Simulation summary

Crystal, Space group, System, Theory, Remark, Result
α-cristobalite SiO2(101) with 4.9 NH2 per nm², -, "reaction N-H* + GaMe3 → N-GaMe2* + CH4 (first ligand exchange), 1.63 nm² cell", transition-state theory on RPBE//r²SCAN+rVV10, "r2SCAN+rVV10 missed its lab check on barriers; the surface is metastable, as it has a lower form", log10 of the barrier-crossing rate in s⁻¹ per vacant site from the gas phase at 100 °C and 1 Torr -15.3; log10 of the barrier-crossing rate in s⁻¹ per vacant site from the gas phase at 200 °C and 1 Torr -12.1; log10 of the barrier-crossing rate in s⁻¹ per vacant site from the gas phase at 300 °C and 1 Torr -9.9; log10 of the barrier-crossing rate in s⁻¹ per vacant site from the gas phase at 400 °C and 1 Torr -8.4; log10(kf/s⁻¹) at 100 °C starting from the adsorbed pre-reaction complex -4.9; log10(kf/s⁻¹) at 200 °C starting from the adsorbed pre-reaction complex -1.2
RuAl, Pm-3m, "randomly placed interstitial B atoms, 6.1 per 100 lattice sites", DFT (PBEsol), -, density ρ 7.78 g/cm3; ΔV/V0 vs. the defect-free crystal with equal site count (uncertainty ≥ 0.5 percentage points) 4.7 %
gas-phase ligand exchange Co(acac)2 + SiH(CH3)3 → CoH(acac) + Si(CH3)3(OC(CH3)(CHC(CH3)(O))), -, acac: acetylacetonate, transition-state theory with Eckart tunneling on PBE0-D3(BJ)//ωB97X-D3(BJ), not checked against measurements, log10 of the high-pressure-limit rate constant (cm³ molecule⁻¹ s⁻¹) at 100 °C -28.4; log10 of the high-pressure-limit rate constant (cm³ molecule⁻¹ s⁻¹) at 200 °C -25.7; log10 of the high-pressure-limit rate constant (cm³ molecule⁻¹ s⁻¹) at 300 °C -23.8; log10 of the high-pressure-limit rate constant (cm³ molecule⁻¹ s⁻¹) at 400 °C -22.6
InAl7N8, Cm, "Al-site Sc, an ordered alloy, on the 2a site with 4 N neighbours at a mean 1.91 Å", r2SCAN meta-GGA, -, unpaired-electron count n_unp at a net charge of +1 1; unpaired-electron count n_unp at a net charge of 0 0.0
monoclinic ZrO2, P21/c, "Al on Zr's site next to Y on Zr's site, charge -1, spin 1/2, about C1 symmetry, nucleus: Al with 6 O at 1.86 to 2.12 Å, part of the defect, 1.89 Å from the atom with the most spin", r²SCAN on HSE06 geometries, this charge is never the stable one, quadrupole coupling constant CQ(²⁷Al) -3.05 MHz; Voronoi atomic spin population ρ -0.005 electrons
vapor-phase oxidative addition (OA) step Rh(CH2CHCH2)(CO)2 + CH3OH → RhH(CH2CHCH2)(CH3O)(CO)2, -, -, ωB97M-V//ωB97X-D3(BJ), this method missed its lab check on activation energies, activation enthalpy at 298 K relative to the separated reactants on the singlet surface 167.6 kJ mol⁻¹
amorphous oxide of In and Ga in the atomic ratio 1:2, -, "O atom (bonded to 1 In and 2 Ga; 3.14 Å from the defect) at an O vacancy holding one H (charge -1; as H on metal; the missing O was bonded to 1 In and 3 Ga; nearest metals Ga at 1.4 Å, Ga at 2.0 Å, Ga at 2.3 Å, In at 3.1 Å and Ga at 3.3 Å)", LAK on r²SCAN geometries, "such values missed their lab check; a learned potential made the glass; metals trap two of the electrons, and in HSE06 such forms are almost never as stable as charge +1", ¹⁷O quadrupole coupling C_Q (eQV_zz/h) -3.56 MHz
clean Ru(0001) surface, -, "band of the C-H stretch of CH3 bonded to N (the 6th highest in wavenumber of 7 such; 4 modes per cell) at the reacting site after the step Ta(NMe2)5 → Ta(NMe2)4* + NMe2*, 1.0 nm² cell", DFT (PBEsol), such values missed their lab check in r2SCAN+rVV10; another conformer than in r2SCAN+rVV10; the product may have lower forms, intensity-weighted mean harmonic frequency 2545 cm-1
bare Pt(111) surface, -, "ordered monolayer of the phosphonic acid C18H39O3P (R-PO(OH)2 → RPO3* + H2, R = octadecyl)", optB88-vdW on rev-vdW-DF2 geometries, "not checked against measurements; a small difference, which magnifies errors", grafting energy per additional molecule between grafting densities of 3.75 and 4.28 nm⁻² (negative = favourable) -2.5 eV; grafting energy per additional molecule between grafting densities of 4.28 and 5.00 nm⁻² (negative = favourable) -1.2 eV
bulk CdTe (F-43m) in which 1.56% of the tellurium sites are occupied by bromine (impurity density 2.3×10²⁰ cm⁻³), -, "periodic array of neutral dopants, at the undoped r2SCAN+rVV10 lattice, no spin-orbit coupling", LAK on r²SCAN geometries, the same calculation in HSE06 missed its lab check, calculated change in Eg with doping (host-like valence edge to host-like conduction edge) -0.043 eV
Al3Hf, I4/mmm, "freestanding 0.23 nm thick membrane with (112) surface orientation, made, D022 structure, 1 atomic layer, 300 K, current along [11-1]", r2SCAN meta-GGA, "not checked against measurements; the relaxation wasn't fully converged; magnetic here, unlike the bulk, perhaps spuriously; functionals differ widely on its moments", ballistic conductance per unit width at E − EF = -0.2 eV 2.89 G₀/nm; ballistic conductance per unit width at E − EF = -0.1 eV 2.63 G₀/nm; ballistic conductance per unit width at E − EF = +0.1 eV 2.75 G₀/nm; ballistic conductance per unit width at E − EF = +0.2 eV 2.62 G₀/nm
corundum (Al2O3), -, "pair made of Al-site C and Al-site La, charge 0, C1 symmetry, atom: the defect's C, with 3 O as neighbours", r2SCAN meta-GGA, -, "on-site IFC along the stiffest principal axis (rest of the lattice fixed) 55.7 eV/Å²; second-largest eigenvalue of the single-atom Hessian (all other atoms frozen) 38.4 eV/Å²; on-site IFC (softest axis, other atoms fixed) 22.4 eV/Å²"
wurtzite CdSe, -, Cd-site Nb, r²SCAN+rVV10 with HSE06 band edges, -, "0–0 transition energy for electron capture starting from charge state +2 0.92 eV; reorganization energy for electron capture by the q = +2 defect 0.29 eV; ⟨ħω⟩ (e⁻ capture, initial q = +2) 24 meV; Huang–Rhys factor (lower bound) for electron capture in the +2 charge state 12.2; classical NMP barrier (e⁻ capture, initial charge state +2) 0.34 eV; emission FWHM at room temperature for electron capture in charge state +2 0.30 eV"
a-InGaZnO (In:Ga:Zn = 2:1:2), -, "O atom (bonded to 1 In, 1 Ga and 1 Zn; 3.01 Å from the defect) at interstitial H (charge -1; as a hydroxyl; nearest metals Ga at 2.3 Å, Ga at 2.5 Å, Ga at 2.6 Å, Zn at 2.6 Å and In at 2.6 Å)", LAK on r²SCAN geometries, "such values missed their lab check; a learned potential made the glass; metals trap two of the electrons, and in HSE06 such forms are almost never as stable as charge +1; includes a lasting rearrangement of the glass", ¹⁷O quadrupole coupling C_Q (eQV_zz/h) 3.62 MHz
amorphous InGaZnO4 with 6.9 OH/nm², -, "band of the bend of OH bonded to Ga and In (mixed with the Hf-O stretch of OH bonded to Hf and In; the lower in wavenumber of 2 such; one mode per cell) at the reacting site before the step O-H* + O-HfCl3* → (O)2HfCl2* + HCl (earlier: HfCl4 binds at O-H and loses Cl as HCl), 1.2 nm² cell", r²SCAN+rVV10, "such values missed their lab check in r2SCAN+rVV10; one small patch, and a learned potential made the glass", harmonic wavenumber 578 cm-1
zinc-blende GaAs, F-43m, "C on As's site next to Sn on Ga's site, in its lowest form at each charge", HSE06 hybrid DFT, -, "ΔEf (q = 0) at a hydrostatic volume change ΔV/V0 = -1.5% -121 meV; ΔEf (q = 0) at a hydrostatic volume change ΔV/V0 = +1.5% 116 meV; E_f(ε) − E_f(0) for charge state q = 0, biaxial strain ε = -2% in the (001) plane, most favorable orientation -188 meV; E_f(ε) − E_f(0) for charge state q = 0, biaxial strain ε = +2% in the (001) plane, most favorable orientation 176 meV; change in defect formation energy at -1% strain under uniaxial stress along [110] for charge state 0, most favorable orientation -48 meV; change in defect formation energy at +1% strain under uniaxial stress along [110] for charge state 0, most favorable orientation 41 meV"
V_S near the a-SiO2/1L-MoS2 interface, -, "1.5 Å into the monolayer MoS2 from interface 2, at a site bonded to 3 Mo", HSE06+D3(BJ), one site in one model; the defect moves or rebonds away from this site; includes a wider rearrangement of the stack; not converged with the cell's size; this method missed its lab check, ΔQ (+1/0) 2.5 amu^½ Å
amorphous oxide of Ga and Zn in the atomic ratio 5:1, -, "Zn atom (bonded to 4 O; 2.93 Å from the defect) at an O vacancy holding two H (charge 0; as two H on metals; the missing O was bonded to 3 Ga; nearest metals Ga at 1.8 Å, Ga at 2.1 Å, Ga at 2.2 Å, Ga at 3.1 Å and Zn at 3.4 Å)", HSE06 on r²SCAN geometries, such values missed their lab check; a learned potential made the glass, C_Q (e²qQ/h) of ⁶⁷Zn -17.9 MHz
β-Ga2O3, -, "O-site Br, charge +1, on the O site with 3 Ga at 1.84 to 1.94 Å", r2SCAN meta-GGA, -, mean Bader charge per atom for 4 O atoms lying 3.1 Å from the defect center -1.29 e; mean Bader charge per atom for 2 Ga atoms lying 3.1 Å from the defect center 1.91 e; net atomic charge from Bader analysis for one O atom 3.2 Å from the center of the defect -1.29 e
AlSb (F-43m) with Cd on 3.12% of the Al sites (5.4×10²⁰ cm⁻³), -, "periodic array of neutral dopants, at the undoped r2SCAN+rVV10 lattice, no spin-orbit coupling", LAK on r²SCAN geometries, the same calculation in HSE06 missed its lab check, hole effective mass from the plasma frequency 0.434 m_0; bare plasma frequency ωp 1.30 eV
MoC, P-6m2, "vacancy-mediated migration of Pd, on C's site, paired with a vacancy of C", r2SCAN meta-GGA, this method missed its lab check; an upper bound, activation energy of diffusion at a fixed vacancy concentration 2.19 eV
SiC, F-43m, "sodium interstitial at the C-core Lomer edge dislocation, Burgers vector 1/2⟨110⟩, line along ⟨110⟩, glide plane (001), core structure: 5/7 ring, one defect per 12.3 Å of line", HSE06 on r²SCAN geometries, not checked against measurements; the crystal between the cell's cores is strongly sheared, "equilibrium charge state q at the dislocation core for EF = E_VBM + Eg/2 1 e; lowest-formation-energy charge state in the bulk crystal, EF at midgap 1 e"
"SrZrO3 (perovskite, 8 f.u. cell, 1 Cd in place of Sr)", -, "stress-free, space group Pm, pseudocubic axes a ≤ b ≤ c, single domain at 0 K and fixed strain", DFT-LDA, "the same calculation in r2SCAN+rVV10 missed its lab check; the cell is polar, so this may be a frozen ferroelectric's response", mean static dielectric constant ε0 32.9; εa(0) 33.6; total (electronic + ionic) dielectric constant along b 31.3; c-axis static dielectric constant 33.7
IrCp(CO)2 adsorbed on Ir(211) precovered with 7.7 CO per nm², -, 1.82 nm² cell, rev-vdW-DF2, "this method missed its lab check on clean surfaces; an adsorbate's ring lies on the surface, and has nearly left its metal; an adsorbed state may be short-lived", chemisorption or physisorption energy (negative if bound) -2.93 eV